Task: estimate the PBEsol result for hexagonal RuNbSi [#187].
Answer: heat of formation -0.59 eV/atom

Q: What does r²SCAN give for orthorhombic ZnLaSi [#47]?
A: The heat of formation is -0.70 eV/atom.

Q: What does r2SCAN+D4 give for orthorhombic CaBa₃SbTe₂Cl [#71] (remark: doubtful: it includes the strain energy of another functional's geometry)?
A: The heat of formation is -1.93 eV/atom.

Task: estimate the PBEsol result for hexagonal GaMo₃C₂ [#194].
Answer: heat of formation -0.10 eV/atom

Task: estimate the r2SCAN-L result for rhombohedral InZn₃LuO₆ [#160] (remark: doubtful: it includes the strain energy of another functional's geometry).
Answer: heat of formation -1.99 eV/atom

Q: What does r²SCAN give for orthorhombic W₃Ti₂C₅ [#38]?
A: The heat of formation is -0.17 eV/atom.

Q: What does r²SCAN give for MoTaNbAl9 [Fmm2]?
A: The heat of formation is -0.39 eV/atom.

Q: What does MACE-MPA-0 (machine-learned potential) give for orthorhombic ordered KTa₀.₅Nb₀.₅O₃ [#44]?
A: The heat of formation is -2.71 eV/atom.